DFT results

crystal & symmetry & system & method & remark & E_f [eV] \\
\hline
Na3Ca2TaO6 & Fddd & neutral Cu interstitial, 24-atom cell, from the pure elements & SevenNet-0 (machine-learned potential) & - & 3.67 \\
AgTeF6 & Fm-3m & neutral F vacancy, 32-atom cell, from the pure elements & r2SCAN+SOC & - & 1.77 \\
AgGaSe3Zn & Cm & neutral zinc antisite on the gallium site (Zn_{Ga}), 36-atom host supercell, chemical potentials taken from the elemental phases & SevenNet-l3i5 (machine-learned potential) & - & 0.29 \\
Ag2Al4CuIr & P3m1 & neutral silver antisite on the aluminum site (Ag_{Al}) (next to 3 Ir), 32-atom host supercell, chemical potentials taken from the elemental phases & TM & doubtful: it includes the strain energy of another functional's geometry & 1.76 \\
MoIr6Rh & P-6m2 & neutral Ir vacancy (site 2 of 2), 24-atom cell, from the pure elements & r2SCAN+D3(BJ)-ATM & - & 1.94 \\
Fe4PtRh & F-43m & neutral iron antisite on the platinum site (Fe_{Pt}), 24-atom host supercell, chemical potentials taken from the elemental phases & r2SCAN+rVV10 & doubtful: it includes the strain energy of another functional's geometry & 1.02 \\
RuSn & Pm-3m & neutral hydrogen interstitial (H_{i}), in the tin-rich limit, using a cell of 32 atoms & r2SCAN meta-GGA & - & 1.19 \\
NbRu6Ta2Ti3 & I4mm & neutral missing ruthenium atom (v_{Ru}) (site 1 of 3), 24-atom host supercell, chemical potentials taken from the elemental phases & MACE-MPA-0 (machine-learned potential) & - & 2.15 \\
Nb14RhTa & P4/mmm & neutral missing niobium atom (v_{Nb}) (site 2 of 5), 32-atom host supercell, chemical potentials taken from the elemental phases & PET-OMat-S (machine-learned potential) & - & 2.36 \\
Mo3Ta5 & Pmm2 & neutral tantalum antisite on the molybdenum site (Ta_{Mo}) (next to 4 Mo and 4 Ta), in the molybdenum-rich limit, using a cell of 32 atoms & r2SCAN meta-GGA & - & 0.38 \\
Cd6HgTe7 & P1 & neutral Cd vacancy (site 1 of 6), 28-atom cell, from the pure elements & PET-OMAD-S (machine-learned potential) & - & 2.23 \\
AsF5ORb2 & I4mm & neutral missing oxygen atom (v_{O}), 36-atom host supercell, chemical potentials taken from the elemental phases & MACE-MPA-0+D3(BJ) (machine-learned potential) & - & 1.61 \\